Q: What does r²SCAN+U+rVV10 give for monoclinic GeI₆V₂ [C2/m]?
A: The germanium 4s occupation number per atom is 2.0, the DOS-weighted average of E − E_VBM over occupied Ge 4s states is -6.94 eV, the germanium 4p occupation number per atom is 1.9, the vanadium 3d occupation number per atom is 3.7, the DOS-weighted average of E − E_VBM over occupied V 3d states is -1.22 eV and the iodine 5p occupation number per atom is 5.3.

Task: estimate the r²SCAN result for cubic Ga₆La₂Ru [Fm3̄m].
Answer: lanthanum 5d occupation number per atom 2.3, normalized first moment of the occupied La 5d projected density of states about E_F -2.60 eV, lanthanum 4f occupation number per atom 0.2, normalized first moment of the occupied La 4f projected density of states about E_F -1.50 eV, ruthenium 4d occupation number per atom 7.4 and normalized first moment of the occupied Ru 4d projected density of states about E_F -1.99 eV